Compound, Space group, System, Method, Maximum host-atom displacement [angstrom]
rutile-type iridium dioxide, -, "neutral C interstitial defect (Cᵢ), 24-atom simulation cell", DFT-PBE, 1.185
ordered Hf₀.₅Zr₀.₅C, R3̄m, "neutral Zr self-interstitial (Zrᵢ), 28-atom simulation cell", DFT-PBEsol, 0.431
Pt₁₀GaAlP₂ (platinum gallium aluminum phosphide), Pmmm, "neutral vacant Pt site (Va_Pt) (site 2 of 4), 28-atom simulation cell", DFT-PBEsol, 0.088
L12 MnNi₃, Pm3̄m, "neutral C interstitial defect (Cᵢ), 32-atom simulation cell", DFT-PBEsol, 0.081
YIn2GaO6, R3, "neutral Ga interstitial, 40-atom cell", DFT-PBE, 0.535
YSc₃InN₅ (yttrium scandium indium nitride), R3m, "neutral H interstitial defect (Hᵢ), 30-atom simulation cell", DFT-PBEsol, 0.145
La-Sn compound La₅Sn₃, P6₃/mcm, "neutral H interstitial defect (Hᵢ), 32-atom simulation cell", DFT-r2SCAN, 0.015
Ge3Si3N8, Imm2, "neutral O interstitial, 28-atom cell", DFT-PBEsol, 0.495